Simulation summary

Crystal; Symmetry; Method; Elastic constant C11 [GPa]; Elastic constant C12 [GPa]; Elastic constant C13 [GPa]; Elastic constant C22 [GPa]; Elastic constant C23 [GPa]; Elastic constant C33 [GPa]
Sc₆S₅; C2/m; r²SCAN; 161; 55.8; 70.1; 163; 68.2; 149